Measurements on unstrained Ag (Fm-3m) find a band gap of 0 eV (a metal, no gap). hcp silver in P6_3/mmc, #194 (strained +0.75% in shear between [11-20] and [0001]) was studied in r²SCAN, where its theoretical VBM–CBM gap equals 0.00 eV.